Computed values

With harmonic transition-state theory on RPBE//rev-vdW-DF2, we obtain for loss of one Br atom from adsorbed CH3Br to the surface, forming CH3* and Br*, on Si-terminated TaSi2(10-12) (remark: the reactant is unbound in this method, so this means little) a log10(k_1/s⁻¹), forward step, T = 200 °C of 1.8, a log10(k_1/s⁻¹), forward step, T = 300 °C of 3.8 and a log10(k_1/s⁻¹), forward step, T = 400 °C of 5.1.
Calculations on the reaction Ni(CH3N(CH2)CH2CH(CH3)O)* → Ni* + CH3N(CH2)CH2CH(CH3)O* on Ni-terminated δ-Ni2Si(100) (axes b < a < c) with harmonic transition-state theory on optB88-vdW//rev-vdW-DF2 (remark: the same calculation in rev-vdW-DF2 missed its lab check on barriers; the barrier may be too low, as DFT didn't follow the whole path; DFT didn't follow the whole path) yield a log10(k_1/s⁻¹), forward step, T = 200 °C of 3.2, a log10(k_1/s⁻¹), forward step, T = 300 °C of 5.0, a log10(k_1/s⁻¹), forward step, T = 400 °C of 6.2 and a log10 of the reverse rate constant in s⁻¹ at 300 °C, per site at unit coverages of 3.1.
With harmonic transition-state theory on RPBE//rev-vdW-DF2, we obtain for the reaction Ru(dmbd)(CO)3* → Ru(CH3C(CH)C(CH2)CH3)(CO)3* + H* on Ru/Si-terminated CsCl-type RuSi(110) (dmbd: 2,3-dimethylbutadiene) (remark: the barrier may be too low, as DFT didn't follow the whole path; the reactant is unbound in this method, so this means little) a log10(k_1/s⁻¹), forward step, T = 200 °C of 0.1, a log10(k_1/s⁻¹), forward step, T = 300 °C of 2.3 and a log10(k_1/s⁻¹), forward step, T = 400 °C of 3.9.
Calculations on *MoOCl3 → *MoOCl2 + *Cl over Mo(321) with harmonic transition-state theory on rev-vdW-DF2 (remark: this method missed its lab check on barriers; it probably has a faster way to split; no saddle, as the path falls straight to the products) yield a log10(k_1/s⁻¹), forward step, T = 200 °C of 12.5, a log10(k_1/s⁻¹), forward step, T = 300 °C of 12.5, a log10(k_1/s⁻¹), forward step, T = 400 °C of 12.5, a log10 of the reverse rate constant in s⁻¹ at 300 °C, per site at unit coverages of 5.5 and a log10 of the probability of reaction per surface impingement from the gas at 300 °C of 0.0.
Calculations on scission of surface-bound Pt(CH2CHCH2)(CH2CCH2) into surface-bound Pt(CH2CHCH2) and CH2CCH2 on Pt(111) with harmonic transition-state theory on rev-vdW-DF2 (remark: this method missed its lab check on barriers; the saddle has no imaginary mode on a rigid slab) yield a log10(k_1/s⁻¹), forward step, T = 200 °C of 9.7, a log10(k_1/s⁻¹), forward step, T = 300 °C of 10.2, a log10(k_1/s⁻¹), forward step, T = 400 °C of 10.6 and a log10 of the reverse rate constant in s⁻¹ at 300 °C, per site at unit coverages of 9.5.
Calculations on the elementary step Ir(CO)3* → Ir(CO)2* + CO* on Si-terminated IrSi(011) (b < a < c setting) with harmonic transition-state theory on RPBE//rev-vdW-DF2 yield a log10(k_1/s⁻¹), forward step, T = 200 °C of 7.8, a log10(k_1/s⁻¹), forward step, T = 300 °C of 8.7, a log10(k_1/s⁻¹), forward step, T = 400 °C of 9.4 and a log10 of the reverse rate constant in s⁻¹ at 300 °C, per site at unit coverages of 2.9.
With harmonic transition-state theory on RPBE//rev-vdW-DF2, we obtain for the dissociation of adsorbed Al(CH3)2ClF into adsorbed Al(CH3)2Cl and F on the Al/Rh-terminated RhAl(110) surface (remark: only an estimate, as no saddle converged) a log10(k_1/s⁻¹), forward step, T = 200 °C of 0.7, a log10(k_1/s⁻¹), forward step, T = 300 °C of 2.6, a log10(k_1/s⁻¹), forward step, T = 400 °C of 4.0 and a log10 of the reverse rate constant in s⁻¹ at 300 °C, per site at unit coverages of 6.4.
With harmonic transition-state theory on optB88-vdW//rev-vdW-DF2, we obtain for SiF2* dissociation into SiF* and F* on the Si-terminated C49-TiSi2(021) surface (a < c < b) (remark: the same calculation in rev-vdW-DF2 missed its lab check on barriers) a log10(k_1/s⁻¹), forward step, T = 200 °C of 4.0, a log10(k_1/s⁻¹), forward step, T = 300 °C of 5.6, a log10(k_1/s⁻¹), forward step, T = 400 °C of 6.6, a log10 of the reverse rate constant in s⁻¹ at 300 °C, per site at unit coverages of 5.3 and a log10 of the probability of reaction per surface impingement from the gas at 300 °C of 0.0.
Calculations on *CHCHCHCCHO → *CCHCHCCHO + *H over Ir(111) with harmonic transition-state theory on rev-vdW-DF2 (remark: this method missed its lab check on barriers) yield a log10(k_1/s⁻¹), forward step, T = 200 °C of 7.9, a log10(k_1/s⁻¹), forward step, T = 300 °C of 8.9, a log10(k_1/s⁻¹), forward step, T = 400 °C of 9.6 and a log10 of the reverse rate constant in s⁻¹ at 300 °C, per site at unit coverages of 7.5.
Calculations on N(CH3)2 ligand loss from Al(N(CH3)2)F* to give AlF* and N(CH3)2* on the Al-terminated (100) surface of RuAl with harmonic transition-state theory on r2SCAN+rVV10//rev-vdW-DF2 (remark: the same calculation in rev-vdW-DF2 missed its lab check on barriers) yield a log10(k_1/s⁻¹), forward step, T = 200 °C of 0.2, a log10(k_1/s⁻¹), forward step, T = 300 °C of 2.5, a log10(k_1/s⁻¹), forward step, T = 400 °C of 4.2 and a log10 of the reverse rate constant in s⁻¹ at 300 °C, per site at unit coverages of 10.4.
Calculations on the surface reaction CoCl2* + Zn* ⟶ CoCl* + ZnCl* on the Co(0001) slab with harmonic transition-state theory on optB88-vdW//rev-vdW-DF2 (remark: the same calculation in rev-vdW-DF2 missed its lab check on barriers; the saddle is only one stage's, and another may be higher; DFT didn't follow the whole path; the saddle is mainly another motion than the bond's breaking) yield a log10 of the forward reaction rate per site in s⁻¹ at unit coverages and 200 °C of 8.8, a log10 of the forward reaction rate per site in s⁻¹ at unit coverages and 300 °C of 9.5, a log10 of the forward reaction rate per site in s⁻¹ at unit coverages and 400 °C of 10.0 and a log10 of the reverse rate constant in s⁻¹ at 300 °C, per site at unit coverages of 11.5.
Calculations on the reaction OCHC(O)O* → OC(O)CO* + H* on Cu(111) with harmonic transition-state theory on optB88-vdW//rev-vdW-DF2 (remark: the same calculation in rev-vdW-DF2 missed its lab check on barriers) yield a log10(k_1/s⁻¹), forward step, T = 200 °C of 1.3, a log10(k_1/s⁻¹), forward step, T = 300 °C of 3.3, a log10(k_1/s⁻¹), forward step, T = 400 °C of 4.8 and a log10 of the reverse rate constant in s⁻¹ at 300 °C, per site at unit coverages of 8.8.
With harmonic transition-state theory on rev-vdW-DF2, we obtain for the reaction SiClF* → SiCl* + F* on Si-terminated tetragonal WSi2(112) (remark: this method missed its lab check on barriers) a log10(k_1/s⁻¹), forward step, T = 200 °C of 5.0, a log10(k_1/s⁻¹), forward step, T = 300 °C of 6.4, a log10(k_1/s⁻¹), forward step, T = 400 °C of 7.3 and a log10 of the reverse rate constant in s⁻¹ at 300 °C, per site at unit coverages of 4.3.
With harmonic transition-state theory on optB88-vdW//rev-vdW-DF2, we obtain for the surface reaction CH2C(C)CH* + O* ⟶ CH2C(C)C* + OH* on the Ru(0001) slab (remark: the same calculation in rev-vdW-DF2 missed its lab check on barriers) a log10 of the forward reaction rate per site in s⁻¹ at unit coverages and 200 °C of -6.0, a log10 of the forward reaction rate per site in s⁻¹ at unit coverages and 300 °C of -2.6, a log10 of the forward reaction rate per site in s⁻¹ at unit coverages and 400 °C of -0.2 and a log10 of the reverse rate constant in s⁻¹ at 300 °C, per site at unit coverages of 5.5.
Calculations on the reaction HCO* → CO* + H* on Si-terminated NiSi2(111) with harmonic transition-state theory on rev-vdW-DF2 (remark: this method missed its lab check on barriers) yield a log10(k_1/s⁻¹), forward step, T = 200 °C of 6.2, a log10(k_1/s⁻¹), forward step, T = 300 °C of 7.8, a log10(k_1/s⁻¹), forward step, T = 400 °C of 8.8 and a log10 of the reverse rate constant in s⁻¹ at 300 °C, per site at unit coverages of 9.7.
Calculations on the reaction CH3CH2C* → CH3CHC* + H* on Rh(111) with harmonic transition-state theory on RPBE//rev-vdW-DF2 yield a log10(k_1/s⁻¹), forward step, T = 200 °C of 4.0, a log10(k_1/s⁻¹), forward step, T = 300 °C of 5.5, a log10(k_1/s⁻¹), forward step, T = 400 °C of 6.6 and a log10 of the reverse rate constant in s⁻¹ at 300 °C, per site at unit coverages of 7.3.
With harmonic transition-state theory on RPBE//rev-vdW-DF2, we obtain for ZnF_ads + H_ads → Zn_ads + HF_ads on the (110) surface of tungsten (remark: the saddle is only one stage's, and another may be higher; DFT didn't follow the whole path) a log10 of the forward reaction rate per site in s⁻¹ at unit coverages and 200 °C of -0.5, a log10 of the forward reaction rate per site in s⁻¹ at unit coverages and 300 °C of 2.0, a log10 of the forward reaction rate per site in s⁻¹ at unit coverages and 400 °C of 3.7 and a log10 of the reverse rate constant in s⁻¹ at 300 °C, per site at unit coverages of 12.1.
With harmonic transition-state theory on r2SCAN+rVV10//rev-vdW-DF2, we obtain for the reaction Ta(NH3)F5* → Ta(NH3)F4* + F* on N-terminated ε-TaN(10-11) (remark: the same calculation in rev-vdW-DF2 missed its lab check on barriers) a log10(k_1/s⁻¹), forward step, T = 200 °C of 9.5, a log10(k_1/s⁻¹), forward step, T = 300 °C of 10.1, a log10(k_1/s⁻¹), forward step, T = 400 °C of 10.5 and a log10 of the reverse rate constant in s⁻¹ at 300 °C, per site at unit coverages of 0.5.
With harmonic transition-state theory on r2SCAN+rVV10//rev-vdW-DF2, we obtain for loss of one H atom from adsorbed CH3NCNCH3 to the surface, forming CH3NCNCH2* and H*, on Si-terminated CoSi2(111) (remark: the same calculation in rev-vdW-DF2 missed its lab check on barriers) a log10(k_1/s⁻¹), forward step, T = 200 °C of -2.8, a log10(k_1/s⁻¹), forward step, T = 300 °C of -0.1, a log10(k_1/s⁻¹), forward step, T = 400 °C of 1.9, a log10 of the reverse rate constant in s⁻¹ at 300 °C, per site at unit coverages of 6.4 and a log10 of the probability of reaction per surface impingement from the gas at 300 °C of 0.0.
Calculations on the reaction AlH3(N(CH3)3)* → AlH2(N(CH3)3)* + H* on Al/Ni-terminated NiAl(110) precovered with 22.4 Ni per nm² (0.94 nm² cell) with harmonic transition-state theory on optB88-vdW//rev-vdW-DF2 (remark: the same calculation in rev-vdW-DF2 missed its lab check on clean surfaces' barriers; a bond is so stretched that an adsorbate may be little more than its pieces; an adsorbed state may be short-lived; it may split as it lands; may be too fast, as any rise to the separated fragments isn't counted) yield a log10(k_1/s⁻¹), forward step, T = 200 °C of 13.0, a log10(k_1/s⁻¹), forward step, T = 300 °C of 13.1 and a log10(k_1/s⁻¹), forward step, T = 400 °C of 13.1.
Calculations on the reaction cyclo[CH2CH2CH2CH2CH2CH]* → cyclo[CH2CH2CH2CH2CHCH]* + H* on Mo/N-terminated β-Mo2N(001) with harmonic transition-state theory on optB88-vdW//rev-vdW-DF2 (remark: the same calculation in rev-vdW-DF2 missed its lab check on barriers) yield a log10(k_1/s⁻¹), forward step, T = 200 °C of 8.5, a log10(k_1/s⁻¹), forward step, T = 300 °C of 9.4, a log10(k_1/s⁻¹), forward step, T = 400 °C of 10.0 and a log10 of the reverse rate constant in s⁻¹ at 300 °C, per site at unit coverages of 8.3.
With harmonic transition-state theory on rev-vdW-DF2, we obtain for loss of one Cl atom from adsorbed Al(CH3)Cl to the surface, forming Al(CH3)* and Cl*, on Al-terminated Al3Ti(110) (remark: this method missed its lab check on barriers) a log10(k_1/s⁻¹), forward step, T = 200 °C of 10.4, a log10(k_1/s⁻¹), forward step, T = 300 °C of 10.8, a log10(k_1/s⁻¹), forward step, T = 400 °C of 11.1 and a log10 of the reverse rate constant in s⁻¹ at 300 °C, per site at unit coverages of 12.4.
Calculations on the surface step MoH2* + H* ⟶ MoH* + H2* on Mo3Si(110) terminated by Si with harmonic transition-state theory on RPBE//rev-vdW-DF2 yield a log10 of the forward reaction rate per site in s⁻¹ at unit coverages and 200 °C of 11.4, a log10 of the forward reaction rate per site in s⁻¹ at unit coverages and 300 °C of 11.8, a log10 of the forward reaction rate per site in s⁻¹ at unit coverages and 400 °C of 12.1 and a log10 of the reverse rate constant in s⁻¹ at 300 °C, per site at unit coverages of 11.4.
Calculations on the reaction Ta((CH3)3CN)(N(CH3)2)3* → Ta((CH3)3CN)(N(CH3)2)2* + N(CH3)2* on Al-terminated Al3Ta(110) with harmonic transition-state theory on rev-vdW-DF2 (remark: this method missed its lab check on barriers) yield a log10(k_1/s⁻¹), forward step, T = 200 °C of 7.3, a log10(k_1/s⁻¹), forward step, T = 300 °C of 8.5, a log10(k_1/s⁻¹), forward step, T = 400 °C of 9.3, a log10 of the reverse rate constant in s⁻¹ at 300 °C, per site at unit coverages of 0.9 and a log10 of the probability of reaction per surface impingement from the gas at 300 °C of 0.0.